Simulation summary

Compound & Symmetry & Functional & Remark & Nb$_3$In–Nb$_3$Cd mixing energy (Pm-3n endmembers as reference) [meV atom⁻¹] \\
\hline
Nb$_6$CdIn intermetallic & Pm-3, no. 200 & LDA & doubtful: the cell and its end members may not have kept one structure & 4.526 \\